{"compound": "PuSn₂", "space_group": "I4₁/amd", "method": "r2SCAN", "D(EF) with spin-orbit interaction [per eV per atom]": 0.95}
{"compound": "Sr₂IrPdN", "space_group": "P4/mmm", "method": "r2SCAN", "D(EF) with spin-orbit interaction [per eV per atom]": 0.31}